{"compound": "ordered TiRu₂Sn₀.₅Ge₀.₅", "space_group": "I4₁/amd, #141", "system": "(102) surface plane", "method": "r2SCAN", "surface formation energy [J m⁻²]": 2.3}